Calculated properties

wurtzite GaN (P63mc), Ca on Ga's site next to P on N's site, charge 0, spin 1/2, about C3v symmetry, nucleus: Ga with 4 N at 1.91 to 2.01 Å, 5.11 Å from the atom with the most spin, mean of 3 alike by PBEsol on HSE06 geometries (remark: the isotropic part lacks core polarization) → ⁶⁹Ga isotropic hyperfine coupling -6.25 MHz, axial hyperfine coupling constant b of ⁶⁹Ga (with A∥ = a + 2b) 1.41 MHz